At the MACE-MPA-0 (machine-learned potential) level, a (11-20)-oriented surface of BaYPt2P2 (P-3m1, no. 164) (10.3 Å thin film) shows a surface energy per unit area of 1.02 J/m^2.
According to DFT-r2SCAN, a (001)-oriented surface of La5Pt2 (C2/c, no. 15) (3.6 Å thin film) has a vacuum work function of 2.66 eV.
At the DFT-HSE06 level, the (11-20) surface of BaSr2Cu (R-3m) (8.7 Å film) shows a vacuum work function of 2.43 eV.
At the DFT-r2SCAN level, a substitutional Zn impurity at the Ag site in RbK2Ag3Sb2 (R-3m, no. 166) (site fraction 1/12) (remark: doubtful) shows a substitution energy of 0.76 eV.
At the PET-MAD-S 1.6 (machine-learned potential) level, Fr3RbCu3Ag (Fmmm) shows a polycrystalline transverse sound velocity of 0.968 km/s and a ΘD (elastic) of 93.65 K.
According to DFT-HSE06, a (100)-oriented surface of perovskite YGaO3 (5.5 Å thin film) has a calculated energy gap of 4.17 eV.
At the DFT-HSE06 level, a sheet of NiSe (P-3m1) (4 layers) shows a calculated energy gap of 0.00 eV.
At the r2SCAN+D3(BJ) level, neutral interstitial Cu in ZrCl2I2 (P2/c, no. 13) (periodic cell with 30 atoms) shows a maximum displacement of a host atom from its unrelaxed position of 0.369 Å.
At the DFT-PBEsol level, neutral antisite Al on the P sublattice in Ga4AlN4P (Imm2, no. 44) (periodic cell with 50 atoms) shows a mean density of states in a window of roughly ±0.4 eV centred on EF of 0.108 states/eV per atom.
At the r2SCAN+D4 level, the (010) surface of Ca3Cu2O5 (Immm) (3.8 Å film) shows a valence band maximum below the vacuum level of 4.10 eV.
According to DFT-PBEsol, a (001)-oriented surface of RbLiBr2 (Immm, no. 71) (7.7 Å thin film) has a valence band maximum below the vacuum level of 6.20 eV.
At the DFT-r2SCAN level, Sc2V3O8 (C2/m, no. 12) shows a net magnetic moment μ of 0.38 Bohr magnetons per atom.
At the DFT-r2SCAN level, Sr2PtNSb (P4/mmm, no. 123) shows a mean density of states in a window of roughly ±0.4 eV centred on EF of 0.263 states/eV per atom.
At the DFT-PBEsol level, a (110)-oriented surface of MnFe2PdNi2 (P4/mmm, no. 123) (5.5 Å thin film) shows a vacuum work function of 4.64 eV.
At the DFT-HSE06 level, a substitutional Cd impurity at the Mg site in MgLa2CBi (P4/mmm, no. 123) (site fraction 1/6) shows a mean density of states in a window of roughly ±0.4 eV centred on EF of 0.354 states/eV per atom.
At the r2SCAN+rVV10 level, a substitutional Ni impurity at the Ag site in Ca2Ag6Zn (P-3m1, no. 164) (site fraction 1/18) (remark: doubtful: it includes the strain energy of another functional's geometry) shows a substitution energy of 0.54 eV.
At the BLYP level, a neutral W vacancy (site 2 of 2) in Ta2W3C5 (Amm2) (30-atom cell) shows a mean density of states in a window of roughly ±0.4 eV centred on EF of 0.439 states/eV per atom.
At the DFT-PBEsol level, Hf3Ta3Zr2V (R3) shows a cell volume per atom of 19.2 Å^3/atom.
According to DFT-r2SCAN, RhPdZnGa (F-43m, no. 216) has a lattice parameter a of 6.032 Å, a theoretical density of 10.43 g cm⁻³, a mean nearest-neighbor separation of 2.612 Å and a shortest interatomic contact of 2.612 Å.
According to optB86b-vdW, a neutral Ni interstitial in Ca2Pd3NiAs4 (P-4m2) (30-atom cell, from the pure elements) (remark: doubtful: it includes the strain energy of another functional's geometry) has a ΔEf of 0.86 eV.
According to BEEF-vdW, Hf2TaIr5 (Pbam, no. 55) (remark: doubtful: it includes the strain energy of another functional's geometry) has an E_mix (ref. Hf3Ir5 and Ta3Ir5, both Pbam) of -23.42 meV per atom.
At the DFT-r2SCAN level, a neutral vacancy on the Sr sublattice in Sr3Rh2Cu (R-3c, no. 167) (periodic cell with 24 atoms) shows a mean density of states in a window of roughly ±0.4 eV centred on EF of 0.535 states/eV per atom.
According to vdW-DF-cx, a (10-10)-oriented surface of Ti3Ir2NiGa3 (P-62m, no. 189) (6.1 Å thin film) has a calculated energy gap of 0.00 eV.
At the DFT-r2SCAN level, neutral interstitial Kr in Sr2FeO3 (Immm, no. 71) (pure-element reservoirs, 30-atom supercell) (remark: doubtful) shows a ΔEf of 5.16 eV.
According to DFT-PBEsol, a substitutional Ba impurity at the Sr site in SrMg11Pt (C2/m, no. 12) (site fraction 1/4) has a substitution energy of -0.03 eV.
At the r2SCAN+D3(BJ) level, Bi6Se4S2Te3 (Cm) shows a cell volume per atom of 30.2 Å^3/atom.
At the LDA+U+SOC level, Se substituting for F in a sheet of UO2F2 (1 in 14) (remark: doubtful: the result may have an error that comes from the set-up or the analysis) shows a valence band maximum below the vacuum level of 7.91 eV.
According to DFT-r2SCAN, AgSnSb (F-43m, no. 216) has a calculated ε(lowest unoccupied) − ε(highest occupied) of 0.000 eV.
According to MVS, AgBC4N4 (P-43m) has a CBM effective mass of 2.49 mₑ.
According to MACE-MPA-0 (machine-learned potential), a neutral vacancy on the N sublattice (next to 1 B) in Al3BN2P2 (P3m1, no. 156) (pure-element reservoirs, 32-atom supercell) has a ΔEf of 3.74 eV.
At the DFT-r2SCAN level, a neutral vacancy on the Sc sublattice (next to 5 Bi and 1 Te) in Sc5Bi4Te (I4/m, no. 87) (periodic cell with 30 atoms) shows a mean density of states in a window of roughly ±0.4 eV centred on EF of 0.212 states/eV per atom.
According to PET-MAD-S 1.6 (machine-learned potential), a (11-20)-oriented surface of FrK2H3 (P-3m1, no. 164) (8.3 Å thin film) has a surface energy per unit area of 0.23 J/m^2.